## TaMo₂SeS₅ [Cm]
MACE-MPA-0 (machine-learned potential) results
remark: doubtful: it includes the strain energy of another functional's geometry
mixing energy relative to TaMo₂Se₆ and TaMo₂S₆ in the Cm structure: -7.018 meV per atom